Within LC-ωPBE-D3(BJ)/SMD//B3LYP-D4, combined attack by H₃PO₄(aq) and H₃O⁺(aq) on the SiON model cluster Si(NH₂)₂(OH)-OSiH₃ with rupture of the Si–O bond (reactants plus 3 explicit H2O, preformed etchant complex conc. 1 M, associative mechanism) (remark: this method missed its lab check) is found to have a Gibbs energy of the eighth transition state relative to the separated reactants (Si-O breaks, 25 °C) of -42.1 kJ/mol and a free energy of the product complex with respect to the isolated reactants at 25 °C of -80.8 kJ mol⁻¹.